First-principles data

r2SCAN run on amorphous InGaZnO4 of low density (4.75 g/cm³), Ga atom (neighbours O at 1.84, 1.85 and 1.86 Å; H at 1.59 Å; nearest metal Zn at 2.88 Å; 1.59 Å from the defect) at an O vacancy holding one H (charge -1; as H on metal; the missing O was bonded to 1 In and 2 Ga; nearest metals Ga at 1.6 Å, Ga at 1.8 Å, In at 2.3 Å, Zn at 3.2 Å and Zn at 3.2 Å) (remark: not checked against measurements; a learned potential made the glass; metals trap two of the electrons, and in HSE06 such forms are almost never as stable as charge +1; without the cell's charged background, about 0.2 eV higher per unit of positive charge; with the core hole its sign may differ) finished: initial-state contribution to the Ga 1s binding energy shift from the average over Ga atoms in the defect-free film = -0.03 eV, initial-state Ga 1s core-level binding energy shift relative to the same atom in the defect-free structure = -0.09 eV
r2SCAN run on a-InGaZnO (In:Ga:Zn = 1:2:1), Ga atom (bonded to 4 O; 3.18 Å from the defect) at an O vacancy holding two H (charge +2; as one H on metal and a hydroxyl; the missing O was bonded to 2 In, 1 Ga and 1 Zn; nearest metals Zn at 2.0 Å, Ga at 2.1 Å, In at 2.5 Å, In at 2.9 Å and Ga at 3.2 Å) (remark: not checked against measurements; a learned potential made the glass; without the cell's charged background, about 0.2 eV higher per unit of positive charge; with the core hole its sign may differ) finished: initial-state contribution to the Ga 1s binding energy shift from the average over Ga atoms in the defect-free film = 0.31 eV, initial-state Ga 1s core-level binding energy shift relative to the same atom in the defect-free structure = 0.06 eV
r2SCAN run on amorphous Ga2O3, Ga atom (bonded to 4 O; 3.21 Å from the defect) at an O vacancy (charge +2; the missing O was bonded to 4 Ga; nearest metals Ga at 1.9 Å, Ga at 2.1 Å, Ga at 2.4 Å, Ga at 2.6 Å and Ga at 3.1 Å) (remark: not checked against measurements; a learned potential made the glass; without the cell's charged background, about 0.2 eV higher per unit of positive charge; with the core hole its sign may differ) finished: initial-state contribution to the Ga 1s binding energy shift from the average over Ga atoms in the defect-free film = -0.07 eV, initial-state Ga 1s core-level binding energy shift relative to the same atom in the defect-free structure = -0.02 eV